| compound | case | method | remark | ν̃_harm [1/cm] |
|---|---|---|---|---|
| OH-terminated amorphous SiO<sub>2</sub> (4.1 OH nm⁻²) | band of the bend of OH bonded to Si (mixed with the motion of the slab's own bonds; the lower in wavenumber of 2 such; one mode per cell) at the reacting site before the step O-H* + SiH2I2 → O-SiH2I* + HI, 1.5 nm² cell | r²SCAN+rVV10 | such values missed their lab check in r2SCAN+rVV10; one small patch, and a learned potential made the glass; less sure, as it couples to atoms that were held | 830 |